DFT results

one-shot HSE06 on r²SCAN+rVV10 orbitals and geometries gives a free-standing HfO2 slab (parent phase: tetragonal P42/nmc, orientation: (101), cation layers: 5) (ε∥ = -3% (biaxial), both faces clean, (hkl) in the 3.6 × 3.6 × 5.2 Å setting) (remark: not checked against measurements) a specific surface energy (mean of both faces, relative to the equally strained crystal) of 1.2 J/m^2, a total energy referenced to the zero-strain bulk monoclinic phase (space group P21/c) of 448.3 meV per cation and a ΔE_bulk of the parent crystal at the same strain vs. the strain-free m-phase (P21/c) of 127.6 meV per cation.
RPBE//rev-vdW-DF2 predicts that tetragonal ZrAl3 (112) [I4/mmm] (outer planes as cut: Al2/Zr/Al/Al2 at depths of 0.0/0.6/0.7/1.3 Å, axes: 4.0 × 4.0 × 17.3 Å) (remark: not checked against measurements) has a specific surface energy (at mid-range chemical potentials) of 1.2 J/m^2.